Compound	Space group	Case	Functional	Remark	Equilibrium activation energy for diffusion by the Sc vacancy mechanism, relative to its most stable site (Sc-rich limit) [eV]	Equilibrium activation energy for diffusion by the Al vacancy mechanism, relative to its most stable site (Sc-rich limit) [eV]	Equilibrium activation energy for diffusion by the Sc vacancy mechanism, relative to its most stable site (Al-rich limit) [eV]	Equilibrium activation energy for diffusion by the Al vacancy mechanism, relative to its most stable site (Al-rich limit) [eV]
ScAl	Pm-3m	In solute, rich limits from the elemental reference phases or the onset of spontaneous vacancy formation, neglecting secondary compound phases	RPBE on r2SCAN geometries	the same calculation in r2SCAN missed its lab check; this route is in doubt	4.07	2.72	1.47	3.58